PbZnVO4(OH) (P2_12_12_1, orthorhombic) by DD-r2SCANH with spin-orbit coupling -> theoretical energy gap 4.69 eV
NbCoP2 (Pnma) by r2SCAN, from the Fermi surface -> average unscreened plasma frequency 3.10 eV
shandite-type Ni3Sn2S2 (R-3m, rhombohedral) by r2SCAN+rVV10 -> magnetic moment 0.00 μ_B/atom
CsSeCN (P4/nmm, tetragonal) by DFT-r2SCAN -> ε_∞ 2.88
Th2PbBi (R-3m, rhombohedral) by DFT-r2SCAN -> average volume per atom 34.2 Å³/atom
BaCd2Pb2 (I4/mmm, tetragonal), element: Ba by PET-MAD, harmonic (on a structure that the potential relaxed and DFT didn't) -> lowest zone-center optical phonon frequency (MLIP, imaginary shown as negative) -21 cm⁻¹, maximum phonon frequency at Γ from a machine-learned interatomic potential (no NAC) 117 cm⁻¹, MLIP-predicted frequency of the softest cell-doubling mode (negative for an unstable mode) -15 cm⁻¹, largest imaginary phonon frequency from a machine-learning potential (given as negative, 0 if none) -21 cm⁻¹, phonon ω_max (MLIP) 117 cm⁻¹
YbCu2Ge2 (I4/mmm, tetragonal) by DFT-r2SCAN -> formation energy per atom -0.48 eV per atom
TaOI2 (C2/m, monoclinic) by DFT-r2SCAN -> theoretical Kane energy E_P of the lowest direct interband transition 0.00 eV
MgAl2P2 (P6_3/mmc, hexagonal) by r2SCAN+rVV10 -> formation energy per atom -0.56 eV per atom
AcNi2 (P6/mmm, hexagonal) by DFT-r2SCAN -> density 9.25 g cm⁻³, decomposition energy (negative if stable) -18 meV atom⁻¹, cohesive energy E_c 4.49 eV per atom, DOS(E_F) 0.37 per eV per atom
Ca3Hg2I6 (R-3m, rhombohedral) by optB86b-vdW -> theoretical energy gap 2.37 eV
KMg4BiAs2 (P4/mmm, tetragonal) by DFT-r2SCAN -> magnetic moment 0.00 μ_B/atom
Na2LiAgTe2 (Pmc2_1, orthorhombic) by DFT-HSE06 -> theoretical smallest valence-to-conduction band separation at the same k-point 1.98 eV
TcBe4C3 (R-3m, rhombohedral) by DFT-r2SCAN -> average volume per atom 7.6 Å³/atom
Co8S9Cl60 (C2, monoclinic) by DFT-r2SCAN -> density 2.57 g cm⁻³, decomposition energy (negative if stable) 49 meV atom⁻¹, cohesive energy E_c 2.32 eV per atom
W3ReB4 (Imm2, orthorhombic) by DFT-r2SCAN -> theoretical energy gap 0.00 eV
β1-NiZn (P4/mmm, tetragonal), element: Zn by PBEsol, harmonic -> lowest Γ-point optical phonon frequency (PBEsol, negative if imaginary) 224 cm⁻¹, ω_max(Γ) (PBEsol, no NAC) 267 cm⁻¹, minimum phonon wavenumber over wave vectors that double the unit cell (DFT-PBEsol, negative when imaginary) 67 cm⁻¹, most negative phonon frequency (PBEsol, 0 if no imaginary modes) 0 cm⁻¹, ω_max (PBEsol phonons) 279 cm⁻¹, average phonon frequency (PBEsol) 184 cm⁻¹
Ba(NO2)I (Pnma, orthorhombic) by r2SCAN+rVV10 -> average volume per atom 23.0 Å³/atom
Tb2RhSi3 (Fmmm, orthorhombic) by a learned potential, quasi-harmonic to first order, on a structure that the potential relaxed and DFT didn't -> thermal expansion coefficient along the c axis at room temperature from a machine-learned potential 11.5 10⁻⁶/K
orthorhombic TlBr by r2SCAN+rVV10 -> density 7.22 g cm⁻³, decomposition energy (negative if stable) 9 meV atom⁻¹, cohesive energy E_c 2.86 eV per atom [observed: TlBr (CsCl type, Pm-3m): density 7.56 g/cm³; TlBr (Pm-3m): cohesive energy 2.4 eV per atom]
KCaBO3 (C2/m) by DFT-HSE06 -> theoretical smallest valence-to-conduction band separation at the same k-point 5.24 eV
NbCO4 (Cmm2, orthorhombic) by r2SCAN+D4 -> minimum optical vibrational frequency 76 cm⁻¹, highest zone-centre vibrational frequency including the LO shift 1798 cm⁻¹, summed width of the hyperbolic frequency windows 791 cm⁻¹, frequency of the softest polar mode 76 cm⁻¹
NiBeSi (F-43m, cubic) by DFT-r2SCAN -> formation energy per atom -0.24 eV per atom
Sr2IrTaO6 (P2_1/c, monoclinic) by DFT-r2SCAN -> density 8.48 g cm⁻³, decomposition energy (negative if stable) 10 meV atom⁻¹, cohesive energy E_c 6.25 eV per atom